{"compound": "NH2/NH-terminated amorphous Si3N4 (4.3 NH2/nm², 4.3 NH/nm²)", "system": "reaction N-[C6H12BO2]* + MoO2Cl2 → N-MoOCl2(O[C6H12BO2])* at a full inhibitor layer of pinacolborane (bound by HBpin + H* → BC6H12O2* + H2; 1.7 per nm²), less one molecule per cell,, in-plane cell area 1.16 nm², pressure of the gas 10 Pa", "method": "transition-state theory on HSE06-D3(BJ)//r2SCAN+rVV10", "remark": "not checked against measurements; its edge-sharing tetrahedra may be unusually reactive; one patch of a glass that a learned potential made; the product can fall back, so it assumes a further step that takes 1 s; the slab has a lower form; with estimated vibrations", "log10 of the site-normalized net reaction rate in s⁻¹ at 250 °C, with competing channels neglected": -11.0, "log10 of the site-normalized net reaction rate in s⁻¹ at 400 °C, with competing channels neglected": -6.2, "log10 of the site-normalized net reaction rate in s⁻¹ at 550 °C, with competing channels neglected": -5.6}
{"compound": "Si(110) (rest of the surface covered with H)", "system": "reaction SiH2CH3* + H* → SiH2* + CH4(g) (elimination from an adsorbed fragment; the group's CH3 leaves with the other site's H) at two bonded surface atoms (Si-SiH2CH3 and Si-H), cell area 1.25 nm²", "method": "r2SCAN+rVV10", "TS bond length of the new C-H bond [angstrom]": 1.22, "saddle-point distance R(Si···C) of the bond broken in the reaction [angstrom]": 2.19, "saddle-point distance R(Si···H) of the bond broken in the reaction [angstrom]": 2.14, "imaginary wavenumber of the transition state (lower limit) [cm^-1]": 369}
{"compound": "Al3Hf", "space_group": "I4/mmm", "system": "oxygen atom occupying an aluminum lattice site, Wyckoff position 2b (Al), D0_22 phase", "method": "r2SCAN", "remark": "not checked against measurements", "formation energy relative to the most stable O site in the extreme Al-rich limit, where a native defect has zero formation energy [eV]": 1.88, "formation energy relative to the most stable O site in the extreme Hf-rich limit, where a native defect has zero formation energy [eV]": 0.37, "formation energy relative to the most stable O site, at the midpoint of the chemical potential range [eV]": 0.77}
{"compound": "bare Cu(111)", "system": "reaction [C5H7O2]* + HfCpCl3 → Cl* + [C5H7O2]Hf(C5H5)Cl2* (HfCpCl3 = trichloro(cyclopentadienyl)hafnium) at a full inhibitor layer of acetylacetone (enol) (bound by Hacac → C5H7O2* + ½ H2; 2.7 per nm²), 1.48 nm² cell", "method": "optB88-vdW//r2SCAN+rVV10", "remark": "not checked against measurements; a product has no bond to the surface, and might desorb", "final-state energy with products adsorbed, relative to reactants at infinite separation [eV]": -2.11}
{"compound": "OH-terminated amorphous Al2O3 (7.2 OH nm⁻²)", "system": "Al atom (bonded to 3 C, and to O of the surface) of intact adsorbed AlEt3, 0.90 nm⁻² coverage", "method": "PBEsol ΔSCF on r2SCAN+rVV10 geometries", "remark": "its lab check passed, but had no case like this; one small patch, and a learned potential made the glass; the surface is metastable, as it has a lower form", "Al 2p3/2 core-level shift with respect to the substrate line [eV]": -2.16}
{"compound": "amorphous ternary oxide containing indium and zinc in a mole ratio of 1 to 1", "system": "O atom (bonded to 2 In and 1 Zn at 1.87 to 2.13 Å), sample 4, generated by quenching, no defect introduced", "method": "r2SCAN", "remark": "such values missed their lab check; a learned potential made the glass", "¹⁷O quadrupolar coupling constant C_Q [MHz]": 3.13, "quadrupole asymmetry parameter η": 0.09}
{"compound": "tetragonal (P42/nmc) HfO2 with Fe on 18.8% of the cation sites and compensating vacancies on 4.69% of the O sites", "system": "stress-free, one quasi-random Hf26Fe6O61 cell", "method": "r2SCAN+rVV10", "remark": "the tetragonal cell is distorted, and is tetragonal only on average", "average QTAIM atomic charge of Fe [e]": 1.85, "average QTAIM atomic charge of Hf [e]": 2.73, "average QTAIM atomic charge of O [e]": -1.34}
{"compound": "freestanding ZrO2 membrane with (010) faces and 8 cation layers, derived from the polar oIII polymorph (Pca2_1)", "system": "polar axis ∥ c, adsorbate-free", "method": "r2SCAN+rVV10", "remark": "not checked against measurements", "⟨q_Bader⟩ of cations in cation layer 1 (surface layer = 1, average of both faces) [e]": 2.58, "⟨q_Bader⟩ of cations in cation layer 2 (surface layer = 1, average of both faces) [e]": 2.67, "⟨q_Bader⟩ of cations in cation layer 3 (surface layer = 1, average of both faces) [e]": 2.68, "⟨q_Bader⟩ of cations in cation layer 4 (surface layer = 1, average of both faces) [e]": 2.68}
{"compound": "4H-SiC", "system": "lead atom occupying a carbon lattice site, 4H polytype, hexagonal C site, neutral charge state, defect concentration 1 × 10²⁰ cm⁻³, orientationally averaged", "method": "r2SCAN + T-matrix and Boltzmann transport", "remark": "this method missed its lab check", "lattice thermal conductivity κ_L at 200 K [W m-1 K-1]": 159, "lattice thermal conductivity κ_L at 400 K [W m-1 K-1]": 101, "lattice thermal conductivity κ_L at 600 K [W m-1 K-1]": 76.3}
{"compound": "intralayer Ti interstitial in free-standing monolayer 1T-PtSe2", "method": "HSE06", "most stable charge state for E_F at midgap [e]": 0.00, "most positive stable charge state [e]": 1, "q_min (stable charge states) [e]": -1}
{"compound": "a-GeO2", "system": "reaction Ge-O + HF → Ge-F + H-O of one molecule with one Ge-O bond, one bond selected for low E_TS, r = 1.76 Å, CN(attacked Ge) = 4 O, CN(leaving O) = 2 Ge, θ(Ge–O–Ge) = 110°", "method": "rev-vdW-DF2 on r2SCAN+rVV10 geometries", "remark": "the same calculation in r2SCAN+rVV10 missed its lab check on reaction energies; a learned potential made the glass; the attacked bond doesn't fully break", "energy of reaction from the separated gas molecule and glass, negative when energetically favored [eV]": -0.50}
{"compound": "gas-phase reaction Ir(EtCp)(CO)2 + NH3 → Ir(NH2)(CO)2 + EtCpH", "method": "r2SCAN-D4//PBE0-D3(BJ)", "remark": "not checked against measurements", "reaction enthalpy at 298 K [kJ/mol]": 140.4}